Calculated properties

With r²SCAN, we obtain for ScZrHgB3 (P-3m1) a heat of formation of -0.82 eV per atom.
Calculations on Na2Li7Mg3Au6In3Sn3 (P3m1) with r2SCAN+rVV10 yield a heat of formation of -0.46 eV per atom.
With HSE, we obtain for Sr2Cu2ZrSe5 (C2/m) a heat of formation of -1.46 eV per atom.
Calculations on Ni18Co5O24 (P-3m1) with r2SCAN+U yield a heat of formation of -1.22 eV per atom.